Calculated properties

ZrNiGe$_2$ [P4/nmm, tetragonal], neutral zirconium antisite on the nickel site, 32-atom cell by hybrid DFT (HSE06) => electronic DOS in a window of about ±0.4 eV centered on the Fermi energy 0.394 states/eV per atom
TlBO3 [R-3c] by MACE-MPA-0 (machine-learned potential) => elastic tensor component C$_{44}$ 35.48 GPa, largest normal-mode wavenumber at the simulation cell's Brillouin-zone center 1061 cm⁻¹, ν (Hill average) 0.332, v$_L$ (polycrystal) 4.700 km/s, speed of sound (shear waves, polycrystal) 2.355 km/s, θ$_D$ from elastic constants 342.9 K
Hg3Zn3S4Se2 [Pmm2] by hybrid DFT (HSE06) => calculated widest DOS gap near the Fermi level E$_F$ 0.969 eV, calculated energy separation between the highest filled and lowest empty states 0.969 eV
YSbS3 [P21/m] by hybrid DFT (HSE06) => cell volume per atom 23.1 Å3/atom
MgCd$_4$Zn$_3$S$_8$ [Pm, monoclinic], mercury at the cadmium position (site 3 of 4), 1 in 8 by PET-MAD-S 1.6+D3(BJ) (machine-learned potential) => ΔE$_{sub}$ 1.20 eV
Rb2WClBr5 [I4mm] by DFT (r2SCAN) => a-axis lattice constant 7.435 Å, c-axis length 10.30 Å, calculated density 4.606 g/cm3, average nearest-neighbor distance 2.750 Å, average Br nearest-neighbor distance 2.532 Å
SrScAgSSe$_2$(110) slab [Cmcm, orthorhombic], 11.5 Å film by hybrid DFT (HSE06) => average nearest-neighbor distance 2.607 Å, film thickness (nucleus to nucleus) 11.73 Å, minimum nearest-neighbour distance 2.464 Å
PZT 75/25 [Cm, monoclinic] by hybrid DFT (HSE06) => a-axis lattice constant 11.70 Å, lattice parameter b 11.59 Å, c-axis length 4.186 Å, conventional unit cell angle β 91.15 degrees